With r²SCAN, we obtain for hexagonal francium lanthanum sulfide FrLaS2 in P63/mmc a minimum optical phonon frequency ω_min at the Γ point (imaginary modes negative) of 33.93 cm-1, an average electronic part of the relative permittivity of 4.539, a polarization-averaged long-wavelength refractive index of 2.131 and a birefringence Δn (n_e − n_o) of -0.118. With MACE-MPA-0 (machine-learned potential), we obtain for orthorhombic Mo-Co compound MoCo2 in Cmcm a minimum optical phonon frequency ω_min at the Γ point (imaginary modes negative) of 96.70 cm-1. With r²SCAN, we obtain for hexagonal Fe-Sn-Pb compound Fe3Sn2Pb in P-6m2 a minimum optical phonon frequency ω_min at the Γ point (imaginary modes negative) of 81.01 cm-1. Calculations on Ga4Se3S in Cm with r²SCAN+D3(BJ) yield a minimum optical phonon frequency ω_min at the Γ point (imaginary modes negative) of 62.19 cm-1. With r²SCAN+D3(BJ), we obtain for Bi3S3O2 in I4/mmm (+2.4% biaxial strain in the (001) plane, other dimensions held) a minimum optical phonon frequency ω_min at the Γ point (imaginary modes negative) of -80.71 cm-1. Calculations on trigonal Ca2H3Br in P-3m1 with HSE yield a minimum optical phonon frequency ω_min at the Γ point (imaginary modes negative) of 96.83 cm-1. With GGA-PBEsol, we obtain for tetragonal barium manganese phosphide BaMnP in P4/nmm a minimum optical phonon frequency ω_min at the Γ point (imaginary modes negative) of 64.17 cm-1. Calculations on trigonal zirconium titanium nickel silicide ZrTi2Ni3Si3 in P3m1 with HSE yield a minimum optical phonon frequency ω_min at the Γ point (imaginary modes negative) of 122.9 cm-1.